Computed values

scalar-relativistic MP2 run on He + Hg system (two neutral atoms in free space), ΔE = E_pair − ΣE_atom, lowest electronic state identified (remark: not checked against measurements) finished: interatomic potential at 0.8 Å = 59.75 eV, interatomic potential at 0.9 Å = 38.70 eV, interatomic potential at 1 Å = 25.58 eV, interatomic potential at 1.1 Å = 17.24 eV, interatomic potential at 1.2 Å = 11.86 eV, interatomic potential at 1.3 Å = 8.318 eV
ωB97M-V//ωB97X-D3(BJ) run on pre-reaction complex of the gas-phase silylation AlF3 + SiH4 → Al(SiH3)F2 + HF, singlet spin state (remark: not checked against measurements) finished: enthalpy minus the summed enthalpies of the isolated reactants, all at 298 K = -31.5 kJ mol⁻¹
HSE06 + Boltzmann transport with a constant relaxation time run on Y3Au2 (space group P4/mbm), r2SCAN structure (remark: the same calculation in r2SCAN missed its lab check on Hall coefficients for a constant mean free path) finished: low-field ordinary Hall constant at 295 K for a field applied along the a direction (positive if hole-like) = -3.54 ×10⁻¹⁰ m³/C, low-field ordinary Hall coeff. (295 K, B ∥ c, n-type negative) = 10.9 ×10⁻¹⁰ m³/C, ordinary Hall effect (OHE) coefficient averaged over orientations at 295 K (weak field, negative for electrons) = 1.29 ×10⁻¹⁰ m³/C
DFT-r2SCAN run on underdense amorphous InGaZnO4 of density 5.53 g/cm³, In atom (neighbours O at 2.05, 2.09, 2.13, 2.16 and 2.26 Å; nearest metal Ga at 3.25 Å; 4.47 Å from the defect) at an O vacancy (charge +1; the missing O was bonded to 2 In and 1 Ga; nearest metals Ga at 1.9 Å, In at 1.9 Å, In at 2.5 Å, Zn at 3.2 Å and In at 3.5 Å) (remark: a learned potential made the glass; this form is never the stable one in HSE06) finished: s-orbital spin population in the atom's PAW sphere = 0.003 electrons, on-site p spin magnetisation within the PAW radius = 0.002 electrons, on-site d spin population (PAW sphere) = 0.001 electrons
RPBE on rescaled rev-vdW-DF2 geometries run on O substituting for one Cu atom at a depth of 3.5 Å in Al-terminated θ-CuAl2(001), O displaced from the lattice site after relaxation (remark: the same calculation in rev-vdW-DF2 missed its lab check on pure metals; metastable, as the impurity lies lower away from the site) finished: formation energy of substitutional O on the Cu site relative to H2O(g) − H2(g) and Cu(s) = 0.67 eV
r²SCAN+rVV10 run on short-circuited metal-insulator-metal stack (metal: Al(111), insulator: wurtzite Al0.67Sc0.33N(0001)), 8 cation planes thick, ordered alloy with zigzag chains of the rarer cation, fcc Al strained to fit the film, abrupt single-domain model, with 1/3 F added for each outermost cation at its top interface, polarized toward the top interface (remark: not checked against measurements; an electrode reconstructed; an electrode reconstructed in the reference capacitor) finished: n-type Schottky barrier shift at the top interface with respect to the stoichiometric case = -0.44 eV
a collision-limit estimate on ωB97M(2)//PBE0-D3(BJ) run on the gas-phase reaction Sn(NHMe)4 → Sn(NHMe)3 + NHMe (remark: not checked against measurements) finished: upper bound on log10(k∞/s⁻¹) at 200 °C = -10.9, upper bound on log10(k∞/s⁻¹) at 300 °C = -5.6, upper bound on log10(k∞/s⁻¹) at 400 °C = -1.9
DD-RSH-CAM run on low quartz (silica), P substituting for O (remark: this method missed its lab check on levels) finished: free-to-bound emission linewidth at 300 K (hole capture in charge state -1) = 0.76 eV